Computed values

## MoCoP (Pnma)
r2SCAN results
B_0: 265 GPa

## YRhGe (Pnma)
r2SCAN results
B_0: 127 GPa